DFT results

LuTaW4 in F-43m was studied in anisotropic Eliashberg theory in PBEsol, where its superconducting temperature by anisotropic Eliashberg theory equals 0.0 K.
Ba₂O₆PbW in C2/m was studied in r2SCAN meta-GGA, where its mean electron mass equals 0.66 electron masses.
Within DFT (PBEsol), Ba₅O₆ in Cm is found to have a density of 6.02 g/cm³.
Br₃Pr in P6₃/m was studied in r2SCAN+rVV10, where its energy of formation equals -2.20 eV per atom. When it is measured, the formation enthalpy is -2.31 eV/atom (298 K).
Within r2SCAN+rVV10, BaFe₂S₄ in Imm2 is found to have a largest atomic moment of 3.10 μB, a magnetisation of 0.00 T and a lead of parallel spins over the best other order of -504 meV per magnetic atom.
Within r2SCAN meta-GGA, BaF₆Pb in C2/m is found to have a net moment of 0.00 μB per atom.
Fr2SnBi2 in Ibam was studied in r2SCAN+rVV10, where its net moment equals 0.00 μB per atom.
Within r2SCAN meta-GGA, La₂O₇Sc₂Sr in I4/mmm (remark: without LO-TO splitting) is found to have a top optical phonon of 705 cm⁻¹.